PBEsol gives CoFe(11-20) (R-3m) (3.7 Å thin film) a surface energy σ of 2.75 J/m².

vdW-DF-C09 gives a sheet of MgSn3O4 (I4mm) (1 layer) a cleavage energy Ecl of 0.54 J/m².